Computed values

MnPtBr6 in R-3 by r²SCAN+U+rVV10 → holes' least distance to the next band, among the states near their edge 0.00 eV, hole mass in the lightest direction 1.89 mₑ, hole mass in the heaviest direction 3.26 mₑ, holes' distance to the next band at their edge 0.06 eV